A V atom (in C6H18N3V; bonded to 3 N, and to O of the surface) of the adsorbed product of the step O-H* + V(NMe2)4 → O-V(NMe2)3* + HNMe2 on α-cristobalite SiO2(101) slab with single (Q3) silanols at a coverage of 4.9 nm⁻² (θ = 0.61 nm⁻²) was studied in r²SCAN+rVV10 (remark: the product may have lower forms), where its d_min(V–N) equals 1.84 Å, its longest V–N bond equals 1.90 Å, its V–O(surf) bond length equals 1.83 Å and its height h above the top non-H atom of the adsorbate-free slab equals 1.5 Å.